When the Hf-C pair (Hf_{Al}–C_{N}) in AlN (charge +1, spin 1/2, about C3v symmetry, nucleus: Al with 3 N at 1.87 to 1.89 Å and 1 C at 1.97 Å, 1.97 Å from the atom with the most spin, mean of 3 alike) is calculated with r²SCAN on HSE06 geometries (remark: the isotropic part lacks core polarization), the ²⁷Al isotropic hyperfine coupling constant is -24.7 MHz and the b(²⁷Al) = (A∥ − A_iso)/2 is 1.43 MHz.
When an O vacancy with added 2 H near the interface of SiO2 on Si0.75Ge0.25(110) strained to Si (0.3 Å into the amorphous SiO2 from interface 1) is calculated with TASK (remark: one site in one model; one charge is only metastable; the same calculation in HSE06 missed its lab check), the Fermi level position above the Si0.75Ge0.25 VBM where the stable charge state changes between 0 and -1 is 3.67 eV, the Fermi level position above the Si0.75Ge0.25 VBM where the stable charge state changes between 0 and -2 is 2.55 eV and the Fermi level position above the Si0.75Ge0.25 VBM where the stable charge state changes between -1 and -2 is 1.43 eV.
When substitutional Er on the Sb site (Er_{Sb}) in orthorhombic Sb2S3 (on the 4c site with 5 S neighbours at a mean 2.70 Å) is calculated with DD-RSH-CAM (remark: a lower state may be missing; the carriers may be the host's own; 4f levels left out), the (0/2+) CTL above the VBM is 0.43 eV, the (0/2+) CTL below the CBM is 1.39 eV, the (2−/0) CTL above the VBM is 1.46 eV and the (2−/0) CTL below the CBM is 0.35 eV.
We ran r2SCAN on the recoil ejection of InF from the surface of a-InGaZnO4 dosed with 3.4 HF per nm², starting from the bare surface (kick along the outward normal to the group InF as a whole, which has 4 In-O bonds to the surface and whose In lies 1.92 Å below the highest atom, 1.16 nm² cell at 0 K) (remark: not checked against measurements; a learned potential made the glass) and found that its frozen-geometry removal energy E_rem of neutral InF is 8.07 eV.
When the etch step (*Si)2(*SiH)SiBr + Br2(g) → (*Si)2SiBr2 + *SiHBr (Br2 breaking the Si-Si dimer bond) on silicon (100) surface in the 2×1 reconstruction with one hydrogen atom at each end of every dimer (1.18 nm² cell) is calculated with r²SCAN+rVV10 (remark: its k-points omit Γ, so the gap may be too wide), the energy of the highest occupied state of the initial slab, referenced to vacuum is -5.46 eV and the LUMO level of the slab before the etch step (E_vac = 0) is -3.78 eV.
When an O atom (bonded to 1 In and 3 Zn at 1.93 to 2.13 Å) in amorphous In-Ga-Zn-O (In:Ga:Zn = 1:1:2) (defect-free, quenched sample 7) is calculated with HSE06 on r²SCAN geometries (remark: such values missed their lab check; a learned potential made the glass), the electric quadrupole coupling constant C_Q of the O-17 nucleus is 2.19 MHz.
We ran RPBE on r²SCAN geometries on Os diffusion via vacancies in cubic ScAl (Pm-3m) (on Al's site, paired with a vacancy of Al) (remark: the same calculation in r2SCAN missed its lab check) and found that its extrinsic diffusion activation energy (fixed vacancy concentration) is 2.50 eV.
When COOH(ads) → CO2(ads) + H(ads) on Al/Cu-terminated θ-CuAl2(101) is calculated with optB88-vdW//rev-vdW-DF2 (remark: the same calculation in rev-vdW-DF2 missed its lab check), the energy barrier for the surface reaction from the adsorbed initial state is 0.87 eV.
We ran r²SCAN+rVV10 on the reaction Al-O + HF → Al-F + H-O of one molecule with one Al-O bond in LaAlO3 (amorphous) (at one 1.77 Å bond picked as typical, with the attacked Al bonded to 4 O, and the leaving O to 1 Al and 3 La at angles of 98°, 101° and 139° to the bond) (remark: this method missed its lab check on reaction energies; a learned potential made the glass; other bonds change too; the search is unsure in glasses with a metal; the molecule falls apart with no barrier; the attacked bond doesn't fully break; includes a lasting rearrangement of the glass) and found that its reaction energy relative to the gas-phase molecule and the pristine glass (negative = exothermic) is -0.28 eV.
When Ag in an interstitial position (Ag_{i}) in monoclinic B4C (Cm) (with the pure elements as reservoirs) is calculated with HSE06 (remark: a lower state may be missing; not checked against measurements), the midgap formation energy is 7.63 eV, the favoured charge state with the Fermi energy at the middle of the band gap is 1 e, the defect formation energy at the valence band maximum (q = +1) is 5.72 eV and the defect formation energy at the valence band maximum (q = -1) is 11.06 eV.
We ran HSE06 on substitutional Ce on the Sr site (Ce_{Sr}) in cubic SrTiO3 (Pm-3m) (remark: not checked against measurements) and found that its ZPL energy for electron capture by the +2 charge state is 1.95 eV, its lattice relaxation energy for electron capture by the +2 charge state is 1.17 eV, its average phonon energy ⟨ħω⟩ for electron trapping at a defect of charge +2 is 59 meV, its lower limit of the Huang-Rhys parameter for electron capture at q = +2 is 19.9, its classical activation energy for non-radiative electron capture by a centre of charge +2 is 0.13 eV and its free-to-bound emission peak (radiative electron capture, initial q = +2) is 0.77 eV.
When a freestanding (100)-oriented Hf0.5Zr0.5O2 thin film 6 cation layers thick, cut from the ferroelectric orthorhombic Pca2_1 phase (polar axis c, Hf and Zr in alternate planes, at +3% biaxial strain, bare) is calculated with one-shot HSE06 on r²SCAN+rVV10 orbitals and geometries (remark: this method missed its lab check; it may have no barrier to the lower form; only metastable; the k-mesh can miss a band edge), the bulk-referenced ionization potential of the positively polarized surface is 8.01 eV.
We ran r²SCAN-D4 on a saddle from the learned potential OrbMol-v2 on the gas-phase abstraction Ru(CH3)Cp(CO)2 + O → Ru(CH2)Cp(CO)2 + OH (remark: not checked against measurements; DFT didn't confirm this saddle) and found that its transition-state electronic energy relative to the separated reactants, triplet path, step 2 of 2 is -46.4 kJ/mol.
We ran PBEsol + harmonic transition-state theory on rescaled r²SCAN geometries and vibrations on interstitial B (B_{i}) diffusion in cubic Mo3Al (Pm-3n) (under 1 bar each of B2H6 and H2, as if the solution stayed dilute and no compound formed) (remark: not checked against measurements) and found that its common logarithm of the permeability coefficient in atoms per metre per second at 100 °C is -11.4, its common logarithm of the permeability coefficient in atoms per metre per second at 400 °C is 6.1 and its common logarithm of the permeability coefficient in atoms per metre per second at 800 °C is 14.2.
We ran HSE06 + transition-state theory with r²SCAN prefactors on O interstitial in amorphous In-Ga-Zn-O (In:Ga:Zn = 4:2:3) (mean over sites) (remark: a learned potential made the glass; not checked against measurements; it may sooner change its charge at most sites; a lower hop is often missed) and found that its log10 of the per-second rate at which the O–O bond moves to another pair of O by its lowest-barrier path, charge state 0, at 100 °C is -5.2, its log10 of the per-second rate at which the O–O bond moves to another pair of O by its lowest-barrier path, charge state 0, at 250 °C is 0.0 and its log10 of the per-second rate at which the O–O bond moves to another pair of O by its lowest-barrier path, charge state 0, at 400 °C is 2.9.
We ran RPBE on a Zn monomer on bare TaC(100) (remark: the same calculation in r2SCAN+rVV10 missed its lab check on metal adatoms) and found that its Eb of the adatom relative to the free atom (negative = bound) is -0.164 eV.